1. HfS3SeW in P3m1: MGGAC density of states within about 0.2 eV of the Fermi level 0.238 states/eV per atom
2. K2TlAsI6 in R3: PBEsol (remark: doubtful) mean electronic relative permittivity 6.583, long-wavelength refractive index (mean over directions) 2.566
3. Ag2O3 in Fdd2, -3% biaxial strain in the (100) plane, other dimensions held: PBEsol+D3 calculated band gap 0.57 eV
4. K3RbSe4Zn2 in Cm: r2SCAN0+SOC energy of mixing from K2ZnSe2 and Rb2ZnSe2 in the Ibam structure 3.033 meV/atom